{"formula": "TiN(100) (clean surface)", "case": "reaction benzaldehyde → C7H5O* + H* (by C-H scission, with the H going to the surface's N), A = 1.16 nm² per cell", "xc": "r²SCAN+rVV10", "r(H–N) for the bond formed, product structure [Å]": 1.05}
{"formula": "amorphous Si₃N₄, surface groups: 4.3 NH₂/nm² + 4.3 NH/nm²", "case": "reaction MeSO3H → O3SMe* + H* (by O-H scission, opening one of the surface's Si-N bonds; MeSO3H = methanesulfonic acid), A = 1.16 nm² per cell", "xc": "r²SCAN+rVV10", "remark": "its edge-sharing tetrahedra may be unusually reactive; one patch of a glass that a learned potential made; the slab has a lower form", "r(H–N) for the bond formed, product structure [Å]": 1.01, "r(O–Si) for the bond formed, product structure [Å]": 1.73}